* rutile TaO2: r²SCAN (remark: doubtful: it includes the strain energy of another functional's geometry) E_f -2.83 eV atom⁻¹